Computed values

K2ZnO2 in Ibam
functional: r2SCAN+rVV10
density: 3.56 g/cm³
energy above competing phases: -19 meV/atom
cohesive energy: 3.37 eV/atom
lab value: density 3.45 g/cm³ (single crystal, X-ray density)